We ran DD-PBE0 on HSE06 geometries on the Sr(Hf)–Cu(i) complex in m-HfO2 (charge 0, spin 1/2, about C1 symmetry, nucleus: Hf with 7 O at 2.04 to 2.24 Å and 1 Cu at 2.55 Å, 2.55 Å from the atom with the most spin) and found that its Voronoi atomic spin population ρ is -0.006 electrons.